compound; space group; theory; result
Sr2CaPtO6; P21/c; r2SCAN meta-GGA; "ρλ along the worst axis 52.1 ×10⁻¹⁶ Ω m²; transport spin polarization -100 %"
orthorhombic Ba2GeSi; Amm2, No. 38; r2SCAN meta-GGA; "per-atom electron population of the occupied Ba(5p) states 6.0; centroid of the occupied Ba 5p PDOS (E_F = 0) -14.06 eV; per-atom electron population of the occupied Ge(4s) states 1.6; centroid of the occupied Ge 4s PDOS (E_F = 0) -8.08 eV; per-atom electron population of the occupied Ge(4p) states 3.6; centroid of the occupied Ge 4p PDOS (E_F = 0) -2.05 eV"
monoclinic PbGa2UI8; P2/m, No. 10; r²SCAN+U; "distance between the nearest uranium and iodine atoms 2.97 Å; distance between the nearest gallium and iodine atoms 3.05 Å; distance between the nearest lead and iodine atoms 3.23 Å"
LaYNiCu; F-43m; r2SCAN meta-GGA; ΔH_f -0.18 eV atom⁻¹
Pt2Ag7Au2; C2/m; r2SCAN meta-GGA; D(E_F) with spin-orbit interaction 0.32 per eV per atom
orthorhombic Mg8PdAu2; Immm, No. 71; r2SCAN meta-GGA; "distance between the nearest magnesium and gold atoms 2.79 Å; distance between the nearest magnesium and palladium atoms 2.86 Å"
TaMo7; Pmmm; r2SCAN meta-GGA; density of states at the Fermi level 0.49 per eV per atom
AlSiTe; R-3m; r²SCAN+rVV10; "B/G 1.52; v_l 4.15 km/s; transverse sound velocity 2.46 km/s; average speed of sound 2.72 km/s; characteristic Debye temperature Θ 270 K; minimum phonon thermal conductivity 0.56 W/m-K"
LiRaVF6; C2; HSE06 hybrid DFT; maximum absolute local magnetic moment on V (atomic-sphere integration) 1.54 μ_B
monoclinic Tl2CeCl6; P2_1/c, No. 14; HSE06 hybrid DFT; "calculated minimum direct band gap 2.58 eV; calculated band gap including spin-orbit coupling 2.45 eV; calculated minimum vertical band gap in the presence of SOC 2.45 eV"
LaTaSi3; P63/mmc; r2SCAN meta-GGA; "mean net atomic charge of La from Bader analysis 1.53 e; mean net atomic charge of Ta from Bader analysis 0.83 e; mean net atomic charge of Si from Bader analysis -0.78 e"
orthorhombic La2GeSb; Cmcm, No. 63; r²SCAN+rVV10; "magnitude of the Sb quadrupole coupling constant 5.90 MHz; highest Sb NQR frequency 1.76 MHz"
monoclinic Ag2PbMnBr8; P2/m, No. 10; r²SCAN+U+rVV10; "PDOS(E_F) of silver 4d orbitals per eV per atom of Ag 0.50; PDOS(E_F) of lead 6s orbitals per eV per atom of Pb 0.44; PDOS(E_F) of lead 6p orbitals per eV per atom of Pb 0.014; PDOS(E_F) of manganese 3d orbitals per eV per atom of Mn 0.32; PDOS(E_F) of bromine 4p orbitals per eV per atom of Br 0.64"
orthorhombic Eu3Sc2O7; Cmc2_1, No. 36; r2SCAN meta-GGA; magnetization M 0.52 μB/atom
monoclinic Sr2RhTiO6; C2/m, No. 12; r2SCAN meta-GGA; "plasma frequency ω_p 2.18 eV; RMS Fermi velocity 2.77 ×10⁵ m/s; bulk resistivity × electron mean free path 29.2 ×10⁻¹⁶ Ω m²; ω_p,min 2.17 eV; maximum plasma energy ħω_p 2.20 eV; resistivity–mean free path product along the best axis 29.1 ×10⁻¹⁶ Ω m²"
cubic YScNi2; Fm-3m, No. 225; r2SCAN meta-GGA; density of states at the Fermi level 0.66 per eV per atom